Simulation summary

crystal & space group & case & method & remark & shortest Cd–N bond length, q = +2 [angstrom] & magnitude of the Cd displacement from its lattice site for defect charge +2 [angstrom] & shortest Cd–N bond length, q = +1 [angstrom] & magnitude of the Cd displacement from its lattice site for defect charge +1 [angstrom] \\
\hline
BN & F-43m & Cd on B's site & r²SCAN & this charge state isn't settled & 1.94 & 0.01 & 1.93 & 0.01 \\